DFT results

With HSE06+SOC, we obtain for electrons in KSbB2O6 (Cc) a Seebeck coefficient at 900 K (doping 1e+18 per cm³) of -580 μV/K, a Seebeck coefficient at 900 K (doping 1e+19 per cm³) of -382 μV/K, a Seebeck coefficient at 900 K (doping 1e+20 per cm³) of -195 μV/K and a Seebeck coefficient at 900 K (doping 1e+21 per cm³) of -63 μV/K. Calculations on electrons as charge carriers in SrGeO3 (P-1, triclinic) with HSE06 hybrid DFT yield a Seebeck coefficient at 900 K (doping 1e+18 per cm³) of -527 μV/K, a Seebeck coefficient at 900 K (doping 1e+19 per cm³) of -330 μV/K and a Seebeck coefficient at 900 K (doping 1e+20 per cm³) of -150 μV/K. Calculations on holes in cubic perovskite RbHgF3 (Pm-3m) with r2SCAN+SOC (remark: The undoped crystal's own electrons and holes change the coefficient by 10 μV/K or more up to 10¹⁸ per cm³ at 900 K, and the second set's often at heavier doping and lower temperature too. Those values hang on the gap, and on giving electrons and holes the same relaxation time. r2SCAN usually makes a gap too narrow. HSE06 gives these bands a gap of 2.21 eV) yield a Seebeck coefficient at 900 K (doping 1e+18 per cm³) of 561 μV/K, a Seebeck coefficient at 900 K (doping 1e+19 per cm³) of 569 μV/K, a Seebeck coefficient at 900 K (doping 1e+20 per cm³) of 373 μV/K and a Seebeck coefficient at 900 K (doping 1e+21 per cm³) of 175 μV/K. With r2SCAN+SOC, we obtain for electrons as charge carriers in wurtzite MgTe a Seebeck coefficient at 900 K (doping 1e+18 per cm³) of -530 μV/K, a Seebeck coefficient at 900 K (doping 1e+19 per cm³) of -346 μV/K, a Seebeck coefficient at 900 K (doping 1e+20 per cm³) of -227 μV/K and a Seebeck coefficient at 900 K (doping 1e+21 per cm³) of -136 μV/K. Calculations on electrons as charge carriers in Zn2Ti3O8 (C2/m, monoclinic) with r2SCAN+SOC yield a Seebeck coefficient at 900 K (doping 1e+18 per cm³) of -741 μV/K, a Seebeck coefficient at 900 K (doping 1e+19 per cm³) of -543 μV/K, a Seebeck coefficient at 900 K (doping 1e+20 per cm³) of -347 μV/K and a Seebeck coefficient at 900 K (doping 1e+21 per cm³) of -170 μV/K. Calculations on p-type carriers in AsS2 (P2_1, monoclinic) with r2SCAN+SOC yield a Seebeck coefficient at 900 K (doping 1e+18 per cm³) of 685 μV/K, a Seebeck coefficient at 900 K (doping 1e+19 per cm³) of 488 μV/K, a Seebeck coefficient at 900 K (doping 1e+20 per cm³) of 294 μV/K and a Seebeck coefficient at 900 K (doping 1e+21 per cm³) of 119 μV/K. With HSE06+SOC, we obtain for p-type carriers in CuNb3O8 (P2_1/c, monoclinic) (remark: The holes are so heavy that they may hop rather than move in bands, which the calculation assumes) a Seebeck coefficient at 900 K (doping 1e+18 per cm³) of 814 μV/K, a Seebeck coefficient at 900 K (doping 1e+19 per cm³) of 623 μV/K, a Seebeck coefficient at 900 K (doping 1e+20 per cm³) of 424 μV/K and a Seebeck coefficient at 900 K (doping 1e+21 per cm³) of 225 μV/K. With HSE06+SOC, we obtain for p-type carriers in Cd2OS (Cmc2_1, orthorhombic) a Seebeck coefficient at 900 K (doping 1e+18 per cm³) of 703 μV/K, a Seebeck coefficient at 900 K (doping 1e+19 per cm³) of 539 μV/K, a Seebeck coefficient at 900 K (doping 1e+20 per cm³) of 342 μV/K and a Seebeck coefficient at 900 K (doping 1e+21 per cm³) of 145 μV/K. Calculations on electrons as charge carriers in marcasite-type CoAs2 with HSE06+SOC yield a Seebeck coefficient at 900 K (doping 1e+18 per cm³) of -4 μV/K, a Seebeck coefficient at 900 K (doping 1e+19 per cm³) of -4 μV/K, a Seebeck coefficient at 900 K (doping 1e+20 per cm³) of -5 μV/K and a Seebeck coefficient at 900 K (doping 1e+21 per cm³) of -8 μV/K. Calculations on p-type carriers in CaCu2Ge2 (I4/mmm, tetragonal) with r2SCAN+SOC (remark: The undoped crystal's own electrons and holes change the coefficient by 10 μV/K or more up to 10²¹ per cm³ at 300 K, up to 10²¹ at 600 K and up to 10²¹ at 900 K, and the second set's often at heavier doping and lower temperature too. Those values hang on the overlap, and on giving electrons and holes the same relaxation time. r2SCAN can close a real gap) yield a Seebeck coefficient at 900 K (doping 1e+18 per cm³) of 5 μV/K, a Seebeck coefficient at 900 K (doping 1e+19 per cm³) of 5 μV/K, a Seebeck coefficient at 900 K (doping 1e+20 per cm³) of 5 μV/K and a Seebeck coefficient at 900 K (doping 1e+21 per cm³) of 4 μV/K. With HSE06+SOC, we obtain for p-type carriers in Ca3CrN4 (Pnma, orthorhombic) a Seebeck coefficient at 900 K (doping 1e+18 per cm³) of 721 μV/K, a Seebeck coefficient at 900 K (doping 1e+19 per cm³) of 523 μV/K, a Seebeck coefficient at 900 K (doping 1e+20 per cm³) of 326 μV/K and a Seebeck coefficient at 900 K (doping 1e+21 per cm³) of 143 μV/K. Calculations on p-type carriers in pyrite-type MgSe2 (Pa-3, cubic) with HSE06+SOC yield a Seebeck coefficient at 900 K (doping 1e+18 per cm³) of 741 μV/K, a Seebeck coefficient at 900 K (doping 1e+19 per cm³) of 543 μV/K, a Seebeck coefficient at 900 K (doping 1e+20 per cm³) of 345 μV/K and a Seebeck coefficient at 900 K (doping 1e+21 per cm³) of 151 μV/K. Calculations on holes in SrAlGeF (P4/nmm) with r2SCAN+SOC (remark: The undoped crystal's own electrons and holes change the coefficient by 10 μV/K or more up to 10²⁰ per cm³ at 300 K, up to 10²⁰ at 600 K and up to 10²¹ at 900 K, and the second set's often at heavier doping and lower temperature too. Those values hang on the overlap, and on giving electrons and holes the same relaxation time. r2SCAN can close a real gap. HSE06 gives these bands no gap) yield a Seebeck coefficient at 900 K (doping 1e+18 per cm³) of 47 μV/K, a Seebeck coefficient at 900 K (doping 1e+19 per cm³) of 49 μV/K, a Seebeck coefficient at 900 K (doping 1e+20 per cm³) of 72 μV/K and a Seebeck coefficient at 900 K (doping 1e+21 per cm³) of 86 μV/K. With r2SCAN+SOC, we obtain for electrons as charge carriers in langasite-type La3Ga5ZrO14 a Seebeck coefficient at 900 K (doping 1e+18 per cm³) of -541 μV/K, a Seebeck coefficient at 900 K (doping 1e+19 per cm³) of -344 μV/K and a Seebeck coefficient at 900 K (doping 1e+20 per cm³) of -161 μV/K. With HSE06+SOC, we obtain for electrons as charge carriers in Ba4O3F2 (C2/m, monoclinic) a Seebeck coefficient at 900 K (doping 1e+18 per cm³) of -644 μV/K, a Seebeck coefficient at 900 K (doping 1e+19 per cm³) of -447 μV/K, a Seebeck coefficient at 900 K (doping 1e+20 per cm³) of -254 μV/K and a Seebeck coefficient at 900 K (doping 1e+21 per cm³) of -81 μV/K. Calculations on holes in Ge3N4 (P31c) with r2SCAN+SOC yield a Seebeck coefficient at 900 K (doping 1e+18 per cm³) of 710 μV/K, a Seebeck coefficient at 900 K (doping 1e+19 per cm³) of 511 μV/K, a Seebeck coefficient at 900 K (doping 1e+20 per cm³) of 312 μV/K and a Seebeck coefficient at 900 K (doping 1e+21 per cm³) of 98 μV/K.